DFT results

Within MACE-MPA-0 (machine-learned potential), cubic NbCo3 in No. 221 (keeping the NbZn3 lattice) is found to have a K_0 of 45 GPa.
orthorhombic VTaO4 in No. 36 was studied in BLYP, where its total magnetic moment per atom equals 0.33 Bohr magnetons per atom.
Within PBE+D3(BJ), CuIn in Pm-3m is found to have a density of states within about 0.2 eV of the Fermi energy of 0.392 states/eV per atom and a relative energy E_rel (reference: P3m1 structure) of -86.36 meV/atom.
trigonal IrCu2 in No. 164 was studied in PET-OMAD-S (machine-learned potential), where its E_f equals 0.07 eV per atom.